According to r2SCAN+rVV10, RaSnO3 (P63/mmc) has a bulk modulus K of 142 GPa.
According to r2SCAN, monoclinic RuAlLa$_{2}$O$_{6}$ (P2$_{1}$/c, No. 14) has a G of 78 GPa and an elastic modulus of 205 GPa.
According to r2SCAN, LuF3 (Pnma) has a formation energy per atom of -4.4 eV atom⁻¹. Experiment gives LuF3 (Pnma) a formation enthalpy of -1701 kJ/mol (298 K).
At the r2SCAN+U level, triclinic Ir$_{2}$Ni$_{37}$O$_{40}$ (P-1, No. 2) shows a bulk modulus K of 207 GPa.
According to HSE06, rhombohedral InBi$_{8}$Ag$_{7}$Cs$_{16}$Br$_{48}$ (R-3, No. 148) has a volume per atom of 38 Å3/atom.
At the r2SCAN level, rhombohedral Rh$_{7}$LiO$_{12}$ (R3, No. 146) (remark: the magnetic order is undecided) shows a largest atomic magnetic moment of 0.21 μ_B, a spontaneous magnetization of 0.00 T, a magnitude of the spin polarization at the Fermi level of 0.00 % and an E(lowest non-FM order) − E(FM) of -2 meV per magnetic atom.
According to r2SCAN, hexagonal HfSc$_{2}$C$_{2}$I (P6$_{3}$/mmc, No. 194) has a magnetization M of 0.0 μB per atom.
According to derived from HSE06, and from the study of a defect (r2SCAN, against HSE06's band edges), Be on Al's site in ZnAlAsS (R3m) has a depth of the dopant acceptor level from the nearest band edge of 0.14 eV.
At the HSE06 level, orthorhombic AlCu$_{2}$Li$_{3}$Si$_{2}$S$_{8}$ (Pma2, No. 28) shows a theoretical electronic band gap of 2.3 eV.
According to r2SCAN, tetragonal AgCuRu$_{2}$ZrSc$_{2}$ (I4mm, No. 107) has a G of 68 GPa and an elastic modulus of 175 GPa.
At the HSE06+TS (on r2SCAN+rVV10's structures) level, V7CH3Se14 (P3) (scheme: MBD-FI, parts: layers) shows an exfoliation energy per unit area (HSE06+TS-vdW) of 21.3 meV Å⁻².
According to r2SCAN, tetragonal Fe$_{11}$YGe (P4/nmm, No. 129) has a theoretical density of 7.33 g/cm³, a decomposition energy (negative if stable) of 41 meV/atom, a cohesive energy E$_{c}$ of 4.67 eV atom⁻¹ and a total density of states (TDOS) at E$_{F}$ of 0.78 per eV per atom.
According to r2SCAN, hexagonal NbRbO$_{2}$ (P6$_{3}$/mmc, No. 194) has a formation energy per atom of -2.2 eV atom⁻¹.
At the r2SCAN+rVV10 level, ZnInGa2As3Te (Pmn21) shows a volume per atom of 25 Å3/atom.
According to HSE06, hexagonal W$_{3}$TaCsSe$_{2}$S$_{6}$ (P6$_{3}$/mmc, No. 194) has a theoretical electronic band gap of 1.9 eV.
According to r2SCAN, against HSE06's band edges, nitrogen on the oxygen site in trigonal V$_{2}$MgRb$_{2}$Cs$_{4}$O$_{8}$Te (P-3m1, No. 164) has a dopant acceptor ionization energy E$_{A}$ − E$_{V}$ of 0.64 eV and a trap depth of the deepest defect level, relative to the nearest band edge of 0.64 eV.